Within r2SCAN, a Ga atom (neighbours O at 1.83, 1.83 and 1.88 Å; nearest metal Zn at 2.83 Å; 1.61 Å from the defect) with the most spin in its sphere at an O vacancy (charge +1; the missing O was bonded to 1 In, 1 Ga and 2 Zn; nearest metals Ga at 1.6 Å, Zn at 2.1 Å, In at 2.3 Å, Zn at 2.7 Å and Ga at 3.4 Å) in a-InGaZnO4 (cooling rate 270 K/ps) (remark: not checked against measurements; a learned potential made the glass; the structure isn't a minimum in HSE06; this method's Ga and In couplings were 30 to 70% too small in two measured radicals; the isotropic part lacks core polarization; this form is never the stable one in HSE06) is found to have a Ga-69 isotropic HFCC of 1669 MHz, a ⁶⁹Ga principal HFCC (smallest in magnitude) of 1601 MHz, a ⁶⁹Ga hyperfine principal value (intermediate in magnitude) of 1603 MHz and a principal ⁶⁹Ga HFCC (largest in magnitude) of 1802 MHz.